Computed values

bare Ta(110), surface Ta atom (bonded to 10 Ta, and to Si of the adsorbate; 0.1 Å above the adsorbate-free surface's top heavy atom) beside reacted SiCl4 (split into ClSi (on Ta) and 3 × Cl (on Ta)), coverage 0.81 per nm² by r2SCAN ΔSCF on r2SCAN+rVV10 geometries (remark: its lab check passed, but had no case like this; other products may be lower) → binding energy of the Ta 4f7/2 photoemission line (zero at the Fermi level, calibrated using one measured line) 22.08 eV, Ta 4f7/2 chemical shift referenced to the substrate's own Ta 4f7/2 line 0.51 eV, initial-state contribution to the substrate-referenced tantalum 4f7/2 binding-energy shift 0.62 eV, final-state (screening) contribution to the Ta 4f7/2 binding energy shift from the substrate line -0.11 eV